Calculated properties

Crystal; Space group; System; Functional; Theoretical band-gap energy [eV]
Ca2SnSiO6; C2/m; -; PBEsol; 2.9
CaZn2TeO6; R3; -; HSE06; 4.0
KNbO3; Pm-3m; -; HSE06; 2.9
Cs2HgClBr3; Immm; (100)-oriented surface, slab thickness = 5.4 Å; HISS+SOC; 3.1
Hf2ZrS4Se2; C2; 2D form, 2-layer stack; HSEsol; 1.6
Ga2SbS4; I4/m; (100)-oriented surface, slab thickness = 3.6 Å; AM05; 0.0
Sn3AsTe2; C2/m; -; HISS+SOC; 0.0
Y4As3Sb; Cmmm; -; HSE06; 0.0